Computed values

1. monoclinic HZO (HfZrO₄) (Pc), Au_Hf center, polar orthorhombic phase, Hf and Zr in alternate (001) planes, charge +1: DFT (r2SCAN) (remark: such values missed their lab check, which had only other elements) Zr 3d EB(defective) − EB(pristine) in the initial-state picture for an atom 3.2 Å from the defect centre 0.26 eV, Zr 3d EB(defective) − EB(pristine) in the initial-state picture for an atom 3.4 Å from the defect centre 0.17 eV, Zr 3d EB(defective) − EB(pristine) in the initial-state picture for an atom 3.5 Å from the defect centre 0.19 eV, Hf 4f EB(defective) − EB(pristine) in the initial-state picture for an atom 3.5 Å from the defect centre 0.22 eV, Hf 4f EB(defective) − EB(pristine) in the initial-state picture for an atom 3.6 Å from the defect centre 0.17 eV, Zr 3d EB(defective) − EB(pristine) in the initial-state picture for an atom 3.7 Å from the defect centre 0.16 eV
2. monoclinic ZrO2 (P21/c), Ge on Zr's site next to interstitial F, charge -1, on the O site with 3 Zr at 2.05 to 2.16 Å: DFT (r2SCAN) (remark: such values missed their lab check, which had only other elements) Zr 3d EB(defective) − EB(pristine) in the initial-state picture for an atom 2.0 Å from the defect centre 0.02 eV, Zr 3d EB(defective) − EB(pristine) in the initial-state picture for an atom 2.1 Å from the defect centre -0.11 eV, Zr 3d EB(defective) − EB(pristine) in the initial-state picture for an atom 3.5 Å from the defect centre 0.24 eV, Zr 3d EB(defective) − EB(pristine) in the initial-state picture for an atom 3.9 Å from the defect centre -0.14 eV